DFT results

* AgInBr4 (I-4), at 3 GPa: r²SCAN (remark: without LO-TO splitting) ω_max(Γ) 234 cm⁻¹
* AgAlCl3Br (P1, triclinic), lattice parameters set to AgGaCl3Br values: GGA-PBEsol (remark: without LO-TO splitting) ω_max(Γ) 472 cm⁻¹
* calcium gallium nitride (Ca3GaN) (Pm-3m, cubic): vdW-DF3-opt1 (remark: without LO-TO splitting) ω_max(Γ) 311 cm⁻¹
* magnesium mercury telluride (Mg3HgTe4) (P-43m, cubic): PET-OMat-S+D3(BJ) (machine-learned potential) (remark: without LO-TO splitting) ω_max(Γ) 269 cm⁻¹
* LuCoPO (P4/nmm), +1.5% biaxial strain in the (001) plane, other dimensions held: r²SCAN (remark: without LO-TO splitting) ω_max(Γ) 550 cm⁻¹
* Mn5Ga (Cmmm): GGA-PBEsol (remark: without LO-TO splitting) ω_max(Γ) 320 cm⁻¹
* ThNF (R-3m, rhombohedral), (0001) in-plane biaxial strain of +2.25%: SevenNet-0 (machine-learned potential) (remark: without LO-TO splitting) ω_max(Γ) 558 cm⁻¹
* SrCaPt2Ga intermetallic (Imm2, orthorhombic), (010) in-plane biaxial strain of -0.5%: SevenNet-0 (machine-learned potential) (remark: without LO-TO splitting) ω_max(Γ) 174 cm⁻¹
* Au2CdI4 (P-42m): PET-OMat-S (machine-learned potential) (remark: without LO-TO splitting) ω_max(Γ) 131 cm⁻¹
* CoIn4 intermetallic (Pm-3m, cubic): GGA-PBEsol (remark: without LO-TO splitting) ω_max(Γ) 289 cm⁻¹
* In2AlBi3 (Cm): PET-OMAD-S (machine-learned potential) (remark: without LO-TO splitting) ω_max(Γ) 181 cm⁻¹
* cadmium mercury zinc sulfide (Cd3Hg2Zn2S7) (R3m, rhombohedral): PET-OMat-S (machine-learned potential) (remark: without LO-TO splitting) ω_max(Γ) 309 cm⁻¹
* indium aluminum phosphide (InAl3P4) (Pmm2, orthorhombic): r2SCAN+D3(BJ)-ATM (remark: without LO-TO splitting) ω_max(Γ) 449 cm⁻¹
* V2MoS5Te (P3m1, trigonal): r2SCAN+D3(BJ) (remark: without LO-TO splitting) ω_max(Γ) 459 cm⁻¹
* tungsten hafnium silicide (WHfSi2) (P2_1/m, monoclinic): GGA-PBEsol (remark: without LO-TO splitting) ω_max(Γ) 444 cm⁻¹
* BaSeO3 (P21/m): GGA-PBEsol (remark: without LO-TO splitting) ω_max(Γ) 781 cm⁻¹
* CdZnSi2SbP3 (P1, triclinic), P = 2 GPa: r²SCAN (remark: without LO-TO splitting) ω_max(Γ) 484 cm⁻¹
* Al5P3Sb2 (I-4m2, tetragonal): r²SCAN (remark: without LO-TO splitting) ω_max(Γ) 437 cm⁻¹
* Ni4CuAgAl6 intermetallic (C2/m, monoclinic), lattice parameters set to Ti4CuAgAl6 values: MACE-MPA-0 (machine-learned potential) (remark: without LO-TO splitting) ω_max(Γ) 251 cm⁻¹
* Ta2Mo3 intermetallic (R-3m, rhombohedral), lattice parameters set to V2Mo3 values: GGA-PBEsol (remark: without LO-TO splitting) ω_max(Γ) 297 cm⁻¹
* Rb2Ga2SiGe (P-6m2, hexagonal), (0001) in-plane biaxial strain of +1%: BEEF-vdW (remark: without LO-TO splitting) ω_max(Γ) 300 cm⁻¹
* tantalum ruthenium nitride (TaRuN2) (P321, trigonal): GGA-PBEsol (remark: without LO-TO splitting) ω_max(Γ) 660 cm⁻¹
* MgHgZn2Te4 (P3m1), -2% biaxial strain in the (0001) plane: r²SCAN (remark: without LO-TO splitting) ω_max(Γ) 283 cm⁻¹
* CaZrBi2 intermetallic (R-3m, rhombohedral): HSE06 (remark: without LO-TO splitting) ω_max(Γ) 182 cm⁻¹